formula & space group & theory & main peak position of the TDDFT energy-loss function [eV] \\
\hline
orthorhombic TiRuSi & Pnma & time-dependent r2SCAN & 21.7 \\
Os2Ir3 & R-3m & time-dependent r2SCAN & 33.4 \\
orthorhombic W$_{3}$IrB$_{3}$ & Cmcm & time-dependent r2SCAN & 27.6 \\
diamond cubic Si & Fd-3m & time-dependent r2SCAN & 17.0 \\
trigonal Ag$_{3}$Zn$_{5}$Al$_{3}$ & P3m1 & time-dependent r2SCAN & 15.4 \\
2H-VS$_{2}$ & - & time-dependent r2SCAN & 21.8 \\
cubic Mg$_{2}$Si & Fm$\bar{3}$m & time-dependent r2SCAN & 13.2 \\
orthorhombic RhIr$_{2}$ & Pnma & time-dependent r2SCAN & 34.1 \\
cubic BeS$_{2}$ & Pa$\bar{3}$ & time-dependent r2SCAN & 22.4 \\
MoRuIrB6 & Ama2 & time-dependent r2SCAN & 26.5 \\
rhombohedral RuOs$_{3}$Si$_{4}$ & R3 & time-dependent r2SCAN & 24.6 \\
orthorhombic Re$_{9}$Ir & Amm2 & time-dependent r2SCAN & 28.9 \\